Simulation summary

Compound, Theory, Formation energy relative to the atom in crystalline Si [eV]
"Si hopping along Si⁰-Si³⁺-O at a Si(111)/SiO2 interface, model B (entry 28: Si-Si 2.36 Å, Si-O-Si 135°) at -2.0% strain", "r2SCAN (CP2K, relaxed)", 2.92